Computed values

| compound | symmetry | system | functional | fraction of the mode's kinetic energy localized on the defect's O atom | fraction of the mode's kinetic energy localized on the defect's N atom | maximum kinetic energy distribution (KED) fraction among the 3 molybdenum atoms 2.02 Å from the defect's nitrogen | fraction of the mode's kinetic energy on a Mo atom 2.02 Å from the defect's N atom (2nd largest fraction among 3 such atoms) | mode KE fraction on one Mo at 2.02 Å from defect N (3rd highest of 3 values) | angle between the c axis and the displacement of the defect O atom [°] |
|---|---|---|---|---|---|---|---|---|---|
| 2H-molybdenum(IV) sulfide | P63/mmc, hexagonal | N_{S}–O_{S} complex, 2H polytype, at the measured lattice, charge -1, C3v symmetry, local vibrational mode: the 3rd highest of 3, shared by the defect's N and O | r²SCAN | 0.42 | 0.30 | 0.07 | 0.06 | 0.06 | 1 |